## Li2LaAl (Fm-3m)
r²SCAN results
formation energy from the elements: -0.21 eV/atom

## Cs2LaLuS4 (P-3m1)
r2SCAN+rVV10 results
formation energy from the elements: -2.13 eV/atom

## KPo (No. 194)
GGA-PBE results
formation energy from the elements: -0.72 eV/atom

## Na2(NO3)(OH) (No. 1)
r2SCAN+rVV10 results
formation energy from the elements: -1.16 eV/atom

## Hg2GeSe4 (No. 31)
r2SCAN+rVV10 results
formation energy from the elements: -0.27 eV/atom

## TlReO4 (thallium(I) perrhenate) (No. 4), no spin
r²SCAN results
formation energy from the elements: -1.65 eV/atom

## ReMnB4 (No. 187)
GGA-PBE results
formation energy from the elements: -0.38 eV/atom

## SnO (stannous oxide) (No. 64)
r2SCAN+rVV10 results
formation energy from the elements: -1.27 eV/atom
measured: SnO (tetragonal, P4/nmm): formation enthalpy -286 kJ/mol

## Ca4Cd3 (No. 139)
r²SCAN results
formation energy from the elements: -0.33 eV/atom

## Sn3TeSe5 (P31m)
r2SCAN+rVV10 results
formation energy from the elements: -0.38 eV/atom

## CaMo2Al4 (No. 139)
r²SCAN results
formation energy from the elements: -0.29 eV/atom

## CsAc2CuSeS3 (R3m)
r²SCAN results
formation energy from the elements: -1.83 eV/atom